NH2/NH-terminated amorphous Si3N4 (4.3 NH2/nm², 4.3 NH/nm²), reaction C2H3O2* + H* → CH4 + CO2* at a full inhibitor layer of acetic acid (bound by AcOH + NH2* → C2H3O2* + NH3; 4.3 per nm²), surface cell area 1.16 nm²; transition-state theory on optB88-vdW//r2SCAN+rVV10 (remark: r2SCAN+rVV10 missed its lab check on layers' densities and losses; its edge-sharing tetrahedra may be unusually reactive; one patch of a glass that a learned potential made; the loss may only thin the layer; the slab has a lower form; with estimated vibrations); log10 of the net rate per site in s⁻¹, ignoring competing reactions (150 °C): -28.6; log10 of the net rate per site in s⁻¹, ignoring competing reactions (250 °C): -20.6; log10 of the net rate per site in s⁻¹, ignoring competing reactions (350 °C): -15.2; log10 of the net rate per site in s⁻¹, ignoring competing reactions (450 °C): -11.2
bare copper(111), reaction Ru(dmbd)(CO)3 → Ru(dmbd)(CO)2* + CO* (Ru(dmbd)(CO)3 = tricarbonyl(2,3-dimethylbutadiene)ruthenium) at a full inhibitor layer of ethanol (bound by EtOH → C2H5O* + ½ H2; 4.7 per nm²), less one molecule per cell,, in-plane cell area 1.48 nm², pressure of the gas 10 Pa; transition-state theory on r2SCAN+rVV10 (remark: not checked against measurements; an unconfirmed saddle; the inhibitors move aside, over an unknown barrier; the product can fall back, so it assumes a further step that takes 1 s; the top may be a constrained point on the way into the layer; with estimated vibrations); log10 of the net rate per site in s⁻¹, ignoring competing reactions (150 °C): -13.8; log10 of the net rate per site in s⁻¹, ignoring competing reactions (250 °C): -14.3; log10 of the net rate per site in s⁻¹, ignoring competing reactions (350 °C): -14.7
amorphous HfO2 surface bearing 6.7 OH groups per nm², reaction O-H* + GaMe3 → O-GaMe2* + CH4 (GaMe3 = trimethylgallium), in-plane cell area 1.19 nm², pressure of the gas 10 Pa; transition-state theory on r2SCAN+rVV10 (remark: this method missed its lab check on sticking probabilities; one patch of a glass that a learned potential made); log10 of the net rate per site in s⁻¹, ignoring competing reactions (150 °C): 4.4; log10 of the net rate per site in s⁻¹, ignoring competing reactions (250 °C): 4.2; log10 of the net rate per site in s⁻¹, ignoring competing reactions (350 °C): 3.5; log10 of the net rate per site in s⁻¹, ignoring competing reactions (450 °C): 2.9
bare molybdenum(110), reaction [C2H5O]* + MoO2Cl2 → Cl* + [C2H5O]MoO2Cl* at a full inhibitor layer of ethanol (bound by EtOH → C2H5O* + ½ H2; 5.9 per nm²), in-plane cell area 1.54 nm², pressure of the gas 10 Pa; transition-state theory on optB88-vdW//r2SCAN+rVV10 (remark: not checked against measurements; from a constrained structure, not a true saddle; other bonds change too; the adsorbed precursor is ionized, so this holds only at about one per cell; the separated products may be too high; the top may be a constrained point on the way into the layer; with estimated vibrations); log10 of the net rate per site in s⁻¹, ignoring competing reactions (250 °C): 4.0; log10 of the net rate per site in s⁻¹, ignoring competing reactions (400 °C): 3.3; log10 of the net rate per site in s⁻¹, ignoring competing reactions (550 °C): 2.6
methylated amorphous SiO2 (a model of SiOCH), with 2.8 Si-CH3 and 1.4 OH per nm², carrying the product of O-H* + RuCp2 → O-Ru(C5H5)* + CpH, reaction Ru(C5H5)* + H2 → RuH(C5H5)* + H* (with that H on an atom that held the fragment), in-plane cell area 1.45 nm², pressure of the gas 10 Pa; transition-state theory on rev-vdW-DF2//r2SCAN+rVV10 (remark: not checked against measurements; one patch of a glass that a learned potential made; the product can fall back, so it assumes a further step that takes 1 s; the slab may have a lower form); log10 of the net rate per site in s⁻¹, ignoring competing reactions (150 °C): -17.4; log10 of the net rate per site in s⁻¹, ignoring competing reactions (250 °C): -16.0; log10 of the net rate per site in s⁻¹, ignoring competing reactions (350 °C): -15.1; log10 of the net rate per site in s⁻¹, ignoring competing reactions (450 °C): -14.4
bare TiN(100), reaction APTES → Si(OEt)2(C3H8N)* + OEt* (APTES = (3-aminopropyl)triethoxysilane), 1.16 nm² cell, gas at 10 Pa; transition-state theory on optB88-vdW//r2SCAN+rVV10 (remark: r2SCAN+rVV10 missed its lab check on sticking probabilities; crowded by its periodic images; the product can fall back, so it assumes a further step that takes 1 s; the product is barely a minimum); log10 of the net rate per site in s⁻¹, ignoring competing reactions (150 °C): -5.9; log10 of the net rate per site in s⁻¹, ignoring competing reactions (250 °C): -4.3; log10 of the net rate per site in s⁻¹, ignoring competing reactions (350 °C): -3.2; log10 of the net rate per site in s⁻¹, ignoring competing reactions (450 °C): -2.6
bare W(110), reaction HfCp2Cl2 → Hf(C5H5)2Cl* + Cl* (HfCp2Cl2 = dichlorobis(cyclopentadienyl)hafnium) at a full inhibitor layer of (dimethylamino)trimethylsilane (bound by SiMe3(NMe2) → SiC5H14N* + ½ H2; 2.0 per nm²), 1.48 nm² cell, gas at 10 Pa; transition-state theory on r2SCAN+rVV10 (remark: not checked against measurements; a product has no bond to the surface, and might desorb; its electronic state is in doubt; the inhibitors move aside, over an unknown barrier; the product can fall back, so it assumes a further step that takes 1 s; with estimated vibrations); log10 of the net rate per site in s⁻¹, ignoring competing reactions (150 °C): -12.6; log10 of the net rate per site in s⁻¹, ignoring competing reactions (250 °C): -13.0; log10 of the net rate per site in s⁻¹, ignoring competing reactions (350 °C): -13.3
bare ruthenium(0001), reaction HfCl4 → HfCl3* + Cl* at a full inhibitor layer of butylphosphonic acid (bound by BuPO3H2 → PC4H10O3* + ½ H2; 5.7 per nm²), less one molecule per cell,, in-plane cell area 1.57 nm², pressure of the gas 10 Pa; transition-state theory on r2SCAN+rVV10 (remark: not checked against measurements; from a constrained structure, not a true saddle; the inhibitors move aside, over an unknown barrier; the reference layer relaxed to a lower form; the top may be a constrained point on the way into the layer; with estimated vibrations); log10 of the net rate per site in s⁻¹, ignoring competing reactions (150 °C): -12.2; log10 of the net rate per site in s⁻¹, ignoring competing reactions (250 °C): -9.8; log10 of the net rate per site in s⁻¹, ignoring competing reactions (350 °C): -8.1
hydroxylated ZrO2(-111) in the monoclinic phase, with 4.5 bridging OH/nm², reaction O-H* + Ru(EtCp)2 → O-Ru(EtCp)* + EtCpH (Ru(EtCp)2 = bis(ethylcyclopentadienyl)ruthenium) at a full inhibitor layer of 3-hexyne (bound by hexyne + H* → C6H11*; 3.0 per nm²), less one molecule per cell,, in-plane cell area 1.33 nm², pressure of the gas 10 Pa; transition-state theory on optB88-vdW//r2SCAN+rVV10 (remark: not checked against measurements; the reference layer relaxed to a lower form; with estimated vibrations); log10 of the net rate per site in s⁻¹, ignoring competing reactions (150 °C): -18.0; log10 of the net rate per site in s⁻¹, ignoring competing reactions (250 °C): -13.6; log10 of the net rate per site in s⁻¹, ignoring competing reactions (350 °C): -10.7
(110) face of silicon in which every outermost atom carries one hydrogen atom, reaction Si-H* + SiH4 → Si-SiH3* + H2, in-plane cell area 1.25 nm², pressure of the gas 10 Pa; transition-state theory on ωB97M-V//r2SCAN+rVV10 (remark: r2SCAN+rVV10 missed its lab check on sticking probabilities; a lower path may exist); log10 of the net rate per site in s⁻¹, ignoring competing reactions (150 °C): -30.3; log10 of the net rate per site in s⁻¹, ignoring competing reactions (250 °C): -24.0; log10 of the net rate per site in s⁻¹, ignoring competing reactions (350 °C): -19.7; log10 of the net rate per site in s⁻¹, ignoring competing reactions (450 °C): -16.5
amorphous Al2O3 surface bearing 7.2 OH groups per nm², reaction MoCl5 → MoCl4* + Cl* at a full inhibitor layer of 1,2,4-triazole (bound by triazole + OH* → C2H2N3* + H2O; 2.7 per nm²), in-plane cell area 1.11 nm², pressure of the gas 10 Pa; transition-state theory on optB88-vdW//r2SCAN+rVV10 (remark: not checked against measurements; from a constrained structure, not a true saddle; one patch of a glass that a learned potential made; the product can fall back, so it assumes a further step that takes 1 s; the slab has a lower form; the top may be a constrained point on the way into the layer; with estimated vibrations); log10 of the net rate per site in s⁻¹, ignoring competing reactions (250 °C): -1.9; log10 of the net rate per site in s⁻¹, ignoring competing reactions (400 °C): -2.2; log10 of the net rate per site in s⁻¹, ignoring competing reactions (550 °C): -4.2
OH-covered wurtzite CoO(0001) (5.7 bridging OH/nm²) as a model for the native oxide on Co, reaction Mo(CO)6 → Mo(CO)5* + CO, in-plane cell area 1.40 nm², pressure of the gas 10 Pa; transition-state theory on HSE06-D3(BJ)//r2SCAN+rVV10 (remark: r2SCAN+rVV10 missed its lab check on sticking probabilities); log10 of the net rate per site in s⁻¹, ignoring competing reactions (150 °C): -10.6; log10 of the net rate per site in s⁻¹, ignoring competing reactions (250 °C): -8.7; log10 of the net rate per site in s⁻¹, ignoring competing reactions (350 °C): -7.5; log10 of the net rate per site in s⁻¹, ignoring competing reactions (450 °C): -6.5
amorphous Si2N2O surface model with NH2, OH and NH groups at respective areal densities of 1.7, 3.4 and 3.4 nm⁻², reaction N-H* + Hf(NEtMe)4 → N-Hf(NEtMe)3* + HNEtMe (Hf(NEtMe)4 = tetrakis(ethylmethylamido)hafnium), in-plane cell area 1.18 nm², pressure of the gas 10 Pa; transition-state theory on r2SCAN+rVV10 (remark: this method missed its lab check on sticking probabilities; crowded by its periodic images; its edge-sharing tetrahedra may be unusually reactive; one patch of a glass that a learned potential made; the slab has a lower form; with estimated vibrations); log10 of the net rate per site in s⁻¹, ignoring competing reactions (150 °C): 1.4; log10 of the net rate per site in s⁻¹, ignoring competing reactions (250 °C): -0.8; log10 of the net rate per site in s⁻¹, ignoring competing reactions (350 °C): -2.2; log10 of the net rate per site in s⁻¹, ignoring competing reactions (450 °C): -3.2